Computed values

formula & symmetry & system & functional & result \\
\hline
Ir1 Ni2 Ta1 & P4/mmm, #123 & - & r2SCAN+rVV10 & electronic DOS in a window of about ±0.2 eV centered on the Fermi energy 0.322 states/eV per atom; ⟨vF⟩ 2.828 10⁵ m/s \\
Mg1 S1 Se1 Zn1 & Pm, #6 & - & DFT (PBEsol) & lattice parameter a 5.665 angstrom; b 3.980 angstrom; lattice parameter c 7.974 angstrom; mass density 3.708 g/cc; mean nearest-neighbor separation 2.394 angstrom; ∠(a, c) of the conventional cell 90.02 deg \\
Ni1 Rh8 & I4/mmm, #139 & - & GFN1-xTB (tight binding) & G_Hill 59.02 GPa; E_Hill 158.9 GPa; elastic modulus C11 252.8 GPa; elastic modulus C12 130.2 GPa; elastic modulus C13 134.1 GPa; elastic modulus C33 250.7 GPa \\
O6 Sr3 W1 & C2/m, #12 & +2% (010) biaxial strain, out-of-plane dimension fixed & r2SCAN meta-GGA & effective mass of electrons 1.01 m_0 \\
B4 Mo1 & Immm, #71 & - & DFT (PBEsol) & electronic DOS in a window of about ±0.2 eV centered on the Fermi energy 0.080 states/eV per atom; G_Hill 252.8 GPa; E_Hill 588.3 GPa; Voigt-Reuss-Hill Poisson ratio ν_VRH 0.164; longitudinal wave speed cL in a polycrystal 10.68 km/s; vt (polycrystal) 6.769 km/s \\
Na2 P1 S4 Tl1 & I4̄2m, #121 & - & HSE06 hybrid DFT & formation energy -0.80 eV per atom \\
Ag1 Al4 Co2 Ir1 & C2, #5 & - & HSE06 hybrid DFT & electronic DOS in a window of about ±0.4 eV centered on the Fermi energy 0.312 states/eV per atom \\
Co1 Hf1 Mn1 Pt1 & Pmmm, #47 & biaxially strained by -1% in the (001) plane & MACE-MPA-0 (machine-learned potential) & V/N 14.7 Å³ per atom \\
Ce1 In1 O1 Se2 & P4/nmm, #129 & - & r2SCAN+SOC & magnetization M 0.11 μB per atom \\
Ba1 H1 I1 O1 & P6₃mc, #186 & - & DFT (PBEsol) & formation energy -1.98 eV per atom \\
C7H7NO3S & P-1 & - & r2SCAN+D3(BJ) & d_max from N to its first coordination shell 1.230 angstrom \\
In1 Mn2 Rh3 & P4/mmm, #123 & under uniaxial strain of +1.6% in the [001] direction & BLYP & electronic DOS in a window of about ±0.2 eV centered on the Fermi energy 0.645 states/eV per atom; spin polarization near EF 71.17 %; highest spin moment of any atom 3.409 μ_B \\